First-principles data

| Compound | System | Functional | Calculated widest gap near the Fermi level [eV] | Calculated gap between filled and empty levels [eV] |
|---|---|---|---|---|
| Sb<sub>2</sub>SeTe<sub>2</sub> | two-dimensional (2D) nanosheet | hybrid DFT (HSE06) | 0.927 | 0.927 |